* AlLaSn [P63/mmc, hexagonal]: PBEsol wavenumber of the lowest-lying optical phonon at the Brillouin zone centre (negative if imaginary) -29.49 1/cm
* Cs2ZnGeCl6 [Fm-3m, cubic]: r2SCAN wavenumber of the lowest-lying optical phonon at the Brillouin zone centre (negative if imaginary) -56.16 1/cm, mean long-wavelength refractive index 1.992, birefringence (n_e − n_o) 0.000